[AM05] Ti4C3N (space group #221): compression modulus = 276 GPa
[GFN1-xTB (tight binding)] GeSi9 (space group R3m): compression modulus = 83 GPa